Calculated properties

[r2SCAN+rVV10] Br3 O1 Ta1 (space group C2/m): avg. Bader vol. (Ta) = 11.2 Å^3, avg. Bader vol. (O) = 14.4 Å^3, avg. Bader vol. (Br) = 34.5 Å^3
[r2SCAN+rVV10] La3 P2 S1 (space group P-3m1): distance between the nearest lanthanum and phosphorus atoms = 2.94 Å, distance between the nearest lanthanum and sulfur atoms = 3.02 Å
[r2SCAN+rVV10] Ag1 Fr1 Pu1 Se3 (space group Cmcm): electron density-of-states effective mass = 7.2 m_e, NC (300 K) = 4.9e+20 cm⁻³, gap to the next-higher conduction band in the same spin channel = 0.00 eV, mh* = 1.9 m_e, valence band DOS mass = 2.9 m_e, NV (300 K) = 1.3e+20 cm⁻³
[r2SCAN+rVV10] Na2H4TeO6 (space group C2/c): B/G = 1.73, longitudinal speed of sound = 4.75 km s⁻¹, transverse sound velocity = 2.71 km s⁻¹, average speed of sound = 3.01 km s⁻¹, ΘD = 416 K, κ_min = 1.2 W m-1 K-1
[r2SCAN+rVV10] Rb2 Sb1 Sn1 (space group Pbcm): Fermi-level DOS projected onto Sn 5s orbitals (per eV per Sn atom) = 0.028, Fermi-level DOS projected onto Sn 5p orbitals (per eV per Sn atom) = 0.27, Fermi-level DOS projected onto Sb 5s orbitals (per eV per Sb atom) = 0.003, Fermi-level DOS projected onto Sb 5p orbitals (per eV per Sb atom) = 0.092
[r2SCAN+rVV10] C21H15ClO2S (space group P-1): avg. Bader vol. (C) = 10.8 Å^3, avg. Bader vol. (H) = 6.5 Å^3, avg. Bader vol. (O) = 15.7 Å^3, avg. Bader vol. (S) = 15.1 Å^3, avg. Bader vol. (Cl) = 29.4 Å^3
[HSE06] rhombohedral Ca3SiO5: computed band gap Eg = 4.8 eV
[r2SCAN+rVV10] Ag2 Rb2 S4 Si1 (space group C2/c): effective mass of electrons at an angle of 8° to the normal of the ab plane = 0.29 m_e, effective electron mass in the b direction = 0.42 m_e, electron effective mass at 8° from the a axis = 0.46 m_e
[r2SCAN+rVV10] Ca1 Cl2 Cs1 H1 (space group P4/mmm): energy offset between the first and second valence bands = 2.56 eV
[r²SCAN] Pt1 Rh5 W2 (space group Amm2): ε′(633 nm) = 18, ε″(633 nm) = 45
[r2SCAN+rVV10] PtAlSe4 (space group P2/m): Fermi-level DOS projected onto Pt 5d orbitals (per eV per Pt atom) = 0.059, Fermi-level DOS projected onto Al 3p orbitals (per eV per Al atom) = 0.027, Fermi-level DOS projected onto Se 4p orbitals (per eV per Se atom) = 0.22
[HSE06] Ba5 F19 Fe3 (space group I4/m): computed minimum direct band gap = 4.71 eV
[r²SCAN] Ga1 La4 N1 Si1 (space group Cmcm): average net Bader charge per La atom = 1.41 e, average net Bader charge per Ga atom = -1.83 e, average net Bader charge per Si atom = -2.02 e, average net Bader charge per N atom = -1.79 e
[r²SCAN] Hg5Tl2Te (space group Cm): average net Bader charge per Hg atom = -0.05 e, average net Bader charge per Tl atom = 0.39 e, average net Bader charge per Te atom = -0.53 e
[r²SCAN] Zn8Al (space group I4/mmm): Fermi-level DOS projected onto Zn 3d orbitals (per eV per Zn atom) = 0.006, Fermi-level DOS projected onto Al 3p orbitals (per eV per Al atom) = 0.28
[r²SCAN] Ge1 Li1 Pd1 Sc1 (space group F-43m): energy offset between the first and second valence bands = 0.22 eV
[r2SCAN+rVV10] Ce2 Cs3 Pu1 Se6 (space group C2/m): Ce magnetic moment = 1.02 Bohr magnetons, Pu magnetic moment = 4.83 Bohr magnetons
[r²SCAN] C3 Sc2 Ta4 Zn3 (space group C2/c): product of resistivity and electron mean free path along the least favourable axis = 31.9 ×10⁻¹⁶ Ω m²
[r²SCAN] La1 O6 Ru1 Sr1 Zn1 (space group Pc): Weiss constant θ = -98 K
[HSE06] V3O5F (space group P-1): computed minimum direct band gap = 1.15 eV
[r²SCAN] RbInAs2O7 (space group P-1): mh* at 19° from [011] = 17 m_e
[r2SCAN+U] Fe1 Ge1 Mg1 O4 (space group Imma): E above hull = 0.0 meV per atom, density ρ = 4.95 g/cm³
[r²SCAN] Ca3Ag4Si2 (space group C2/m): CIELAB lightness = 82, color coordinate a* = -4, b* (CIELAB color) = 5, C*ab = 6
[r²SCAN] Mg2 N6 Nb3 U1 (space group C2/m): absolute value of the spin moment μS at the U site (SOC included) = 0.78 Bohr magnetons